Crystal & System & Functional & Minimum Mo–Cl bond length [angstrom] & Mo–Cl bond length (max) [angstrom] & Shortest bond length from Mo to oxo [Å] & Longest bond length from Mo to oxo [Å] & Bond distance between molybdenum and the hydroxyl oxygen [angstrom] & d(Mo–OH2) [angstrom] \\
\hline
aqueous [MoO2Cl2(OH)(H2O)]⁻ & distorted octahedral, singlet & B3LYP-D4/C-PCM with no outer waters & 2.429 & 2.594 & 1.700 & 1.705 & 1.927 & 2.435 \\